First-principles data

When Sn_S in 2H-tungsten disulphide (1 in 16) is calculated with SevenNet-0+D3(BJ) (machine-learned potential), the substitution energy E_sub is 2.03 eV.
We ran r²SCAN on Li_Zn in Rh4ZnGe2 [P4/mmm] (1 in 4) and found that its substitution energy E_sub is -0.33 eV.
When Zn_Hg in HgGeSe [P3m1] (1 in 9) is calculated with HSE (remark: doubtful: it includes the strain energy of another functional's geometry), the substitution energy E_sub is 0.03 eV.
We ran PET-OMAD-S (machine-learned potential) on Pb substituting for Sn in Pt2Sn3 [R-3c] (1 in 18) and found that its substitution energy E_sub is 0.57 eV.
We ran r2SCAN+D3(BJ)-ATM on Al substituting for B in HfB2 [P-3m1] (1 in 36) and found that its substitution energy E_sub is 3.81 eV.
We ran GGA-PBEsol on Ge_Bi in LaGaSbBi [P2_1] (1 in 8) (remark: doubtful) and found that its substitution energy E_sub is 0.37 eV.
We ran vdW-DF3-opt1 on Ti_Sc in ScIn2AlN4 [Amm2] (1 in 4) (remark: doubtful: it includes the strain energy of another functional's geometry) and found that its substitution energy E_sub is 0.68 eV.
When Ge_P in wurtzite indium(III) phosphide (1 in 18) is calculated with r²SCAN, the substitution energy E_sub is 1.73 eV.